Simulation summary

With RPBE//r2SCAN+rVV10, we obtain for the removal of one surface atom as SiCl(g) on H-terminated Si(111) surface, one H atop each top Si atom, after Cl substitution of 7.8 H nm⁻² (1.15 nm² surface cell) (remark: not checked against measurements; an upper bound) a removal energy of the most easily removed site found, with surface species providing any ligands of 4.87 eV.